Compound & Space group & Case & Theory & Remark & Substitution energy [eV] \\
\hline
Ge$_7$Si$_3$ & Cm & As$_{\mathrm{Si}}$ (site 1 of 3), substituted fraction x = 1/9 & optB88-vdW & doubtful: it includes the strain energy of another functional's geometry & 0.47 \\
SiGe & P3m1 & S substituting for Ge (site 3 of 6), 1 in 18 & LDA & - & 0.98 \\
Ni2SiO4 & Fd-3m & Bi substituting for Si, 1 in 4 & LDA & doubtful: it includes the strain energy of another functional's geometry & 6.46 \\
B1 LaTe & - & Cl$_{\mathrm{Te}}$, substituted fraction x = 1/16 & rSCAN & doubtful: it includes the strain energy of another functional's geometry & 0.43 \\
GeNi$_4$Si & Pmn2$_1$ & Al$_{\mathrm{Si}}$, substituted fraction x = 1/4 & rev-vdW-DF2 & doubtful: it includes the strain energy of another functional's geometry & -0.10 \\
Ge$_3$N$_4$ & P31c & S$_{\mathrm{N}}$ (site 3 of 4), substituted fraction x = 1/16 & r2SCAN & - & 2.72 \\
C$_4$Hf$_3$Zr & Pmmm & vanadium at the zirconium position, substituted fraction x = 1/4 & r2SCAN & - & 1.89 \\
Ge$_2$Ni$_3$PtSi$_2$ & Amm2 & Co$_{\mathrm{Ni}}$ (10-fold site), substituted fraction x = 1/12 & r2SCAN & doubtful: it includes the strain energy of another functional's geometry & 0.08 \\